Simulation summary

crystal & space group & case & theory & remark & result \\
\hline
Hf$_3$NbO$_8$ & P$\bar{4}$m2 & - & r²SCAN & doubtful & electronic DOS in a window of about ±0.4 eV centered on the Fermi energy 0.260 states/eV per atom \\
Sc$_3$AlB$_2$N$_6$ & Amm2 & lattice fixed to that of Ga$_3$AlB$_2$N$_6$ & rev-vdW-DF2 & doubtful & electronic DOS in a window of about ±0.4 eV centered on the Fermi energy 0.214 states/eV per atom \\
Nb$_5$N$_6$ & P6$_3$/mcm & +3% (0001) biaxial strain & r²SCAN & - & electronic DOS in a window of about ±0.4 eV centered on the Fermi energy 0.325 states/eV per atom; energy difference ΔE with respect to the unstrained lattice 34.43 meV atom⁻¹; mean biaxial stress (tension positive) 15.94 GPa \\
MnFeNi2 & Pmmm & on the lattice of MnFePt2 & PW91 & - & electronic DOS in a window of about ±0.4 eV centered on the Fermi energy 0.938 states/eV per atom; maximum site-projected spin moment 4.005 Bohr magnetons \\
Nb$_5$Si$_3$ & P6$_3$/mcm & - & PBEsol & doubtful: the average over energy may be far from the value at the Fermi level itself, and can even change the other way & electronic DOS in a window of about ±0.4 eV centered on the Fermi energy 0.688 states/eV per atom \\
WMoGeSi$_3$ & Pm & -1% (001) biaxial strain & optB88-vdW & - & electronic DOS in a window of about ±0.4 eV centered on the Fermi energy 0.161 states/eV per atom \\
Ti3C2Si & P63/mmc & - & LDA & - & electronic DOS in a window of about ±0.4 eV centered on the Fermi energy 0.311 states/eV per atom \\
NbNi9Ga2 & P4/mmm & -2% biaxial strain in the (001) plane & PBEsol & doubtful: the average over energy may be far from the value at the Fermi level itself, and can even change the other way & electronic DOS in a window of about ±0.4 eV centered on the Fermi energy 0.531 states/eV per atom \\
Ca$_2$Mn$_2$N & P4/mmm & +0.5% (001) biaxial strain & PBE & - & electronic DOS in a window of about ±0.4 eV centered on the Fermi energy 0.807 states/eV per atom; energy difference ΔE with respect to the unstrained lattice 0.372 meV atom⁻¹; mean biaxial stress (tension positive) 0.510 GPa \\
InB$_5$N$_4$P$_2$ & P3m1 & lattice fixed to that of GaB$_5$N$_4$P$_2$ & PBE+D3(BJ) & - & electronic DOS in a window of about ±0.4 eV centered on the Fermi energy 0.298 states/eV per atom \\
TiMo3Te8 & P-6m2 & - & LDA & - & electronic DOS in a window of about ±0.4 eV centered on the Fermi energy 0.297 states/eV per atom \\
Mo3Si5C8 & P3m1 & +0.75% biaxial strain in the (0001) plane & LDA & - & electronic DOS in a window of about ±0.4 eV centered on the Fermi energy 0.403 states/eV per atom; energy difference ΔE with respect to the unstrained lattice 1.273 meV atom⁻¹; mean biaxial stress (tension positive) 3.488 GPa \\